## molybdenum at the Σ5 [001](210) symmetrical tilt grain boundary in fcc copper, taking the place of copper atoms, 1.17 solute atoms per square nanometre
LDA + Landauer transport results
remark: the same calculation in r2SCAN missed its lab check on pure metals' clean boundaries; what a magnetic solute adds depends strongly on the functional; the functionals differ on the solute's moment; may not be converged; its magnetic state is unsure
RA of the spin-up channel alone: 0.940 fΩ m²
spin-down specific resistance: 0.940 fΩ m²

## substitutional Co on the Al site of the Σ9(221)[1-10] symmetric tilt grain boundary in CsCl-type NiAl, solute coverage 4.06 atoms/nm²
LDA + Landauer transport results
remark: the same calculation in r2SCAN missed its lab check on pure metals' clean boundaries; a lower structure may exist; the functionals differ widely on the added resistance; what a magnetic solute adds depends strongly on the functional; may not be converged
RA of the spin-up channel alone: 2.22 fΩ m²
spin-down specific resistance: 2.15 fΩ m²

## Co at the Σ7 (321)[-111] symmetric tilt grain boundary in fcc Ir, substituting for Ir, 1.21 solute atoms per nm²
LDA + Landauer transport results
remark: the same calculation in r2SCAN missed its lab check on pure metals' clean boundaries; what a magnetic solute adds depends strongly on the functional; may not be converged
RA of the spin-up channel alone: 1.49 fΩ m²
spin-down specific resistance: 1.46 fΩ m²

## Ru-site Mn in the Σ5 (210)/[001] symmetric tilt GB of RuAl with the CsCl structure, solute coverage 0.84 atoms/nm²
r2SCAN + Landauer transport results
remark: this method missed its lab check on pure metals' clean boundaries; what a magnetic solute adds depends strongly on the functional; may not be converged
RA of the spin-up channel alone: 4.01 fΩ m²
spin-down specific resistance: 3.97 fΩ m²

## Mn substituting for Si at the (101) twin boundary in MnP-type NiSi, 1.98 solute atoms per nm²
LDA + Landauer transport results
remark: the same calculation in r2SCAN missed its lab check on pure metals' clean boundaries; a lower structure may exist; what a magnetic solute adds depends strongly on the functional; may not be converged
RA of the spin-up channel alone: 4.63 fΩ m²
spin-down specific resistance: 4.57 fΩ m²

## Ni-decorated Σ5(001) twist GB in fcc-Rh, taking the place of rhodium atoms, 2.77 solute atoms per square nanometre
LDA + Landauer transport results
remark: the same calculation in r2SCAN missed its lab check on pure metals' clean boundaries; what a magnetic solute adds depends strongly on the functional; the functionals differ on the solute's moment; may not be converged; its magnetic state is unsure
RA of the spin-up channel alone: 0.922 fΩ m²
spin-down specific resistance: 0.922 fΩ m²